First-principles data

We ran optB88-vdW//r2SCAN+rVV10 on the reaction O-H* + HfCp(NMe2)3 → O-Hf(C5H5)(NMe2)2* + HNMe2 (HfCp(NMe2)3 = (cyclopentadienyl)tris(dimethylamido)hafnium) at a full inhibitor layer of acetic acid (bound by AcOH + OH* → C2H3O2* + H2O; 3.4 per nm²) on amorphous SiO₂ with 4.1 OH/nm² (1.45 nm² cell) (remark: not checked against measurements; an unconfirmed saddle; one patch of a glass that a learned potential made; the slab has a lower form) and found that its apparent activation energy relative to the separated reactants is -0.43 eV, its activation energy from the adsorbed state is 0.59 eV and its inhibitor-induced shift in transition-state energy (inhibited minus uninhibited surface, each at its best site) is 1.47 eV.